Formula & Symmetry & Case & Theory & Calculated Eg [eV] \\
\hline
Sc3Ni6Zn2In & Immm & - & DFT-HSE06 & 0.00 \\
Ba3STe2 & P-3m1 & - & GW (G₀W₀@LDA) & 2.52 \\
La4N3 & Pm-3m & - & DFT-HSE06 & 0.00 \\
LaPtGe3 & I4mm & +3% uniaxial strain along [001] & DFT-HSE06 & 0.00 \\